Computed values

| Compound | Space group | System | Functional | Hill shear modulus [GPa] | Hill-averaged Young's modulus [GPa] | Maximum phonon frequency at Γ (simulation cell) [cm⁻¹] |
|---|---|---|---|---|---|---|
| MoWN₂ | No. 156 | m/n superlattice, m = 2, n = 2 | SevenNet-0 (machine-learned potential) | 108.7 | 296.1 | 593.1 |